Computed values

With r²SCAN+rVV10 with HSE06 band edges, we obtain for cubic ZrRu (100) on an orthorhombic Cu2MgSiSe4 (010) substrate (remark: this method failed a lab check: a barrier's change between two metals on one substrate) an electron barrier of 1.13 eV and a hole barrier of 0.986 eV.